Computed values

FePtPd2 (Fm-3m) (at 8 GPa) was studied in DFT-PBEsol, where its lattice constant a equals 6.048 Å, its density equals 13.92 g/cm³, its mean distance to the nearest neighbour equals 2.619 Å, its shortest distance from Fe to its first shell of neighbours equals 2.619 Å, its longest distance from Fe to its first shell of neighbours equals 2.619 Å and its change in volume equals -3.486 %.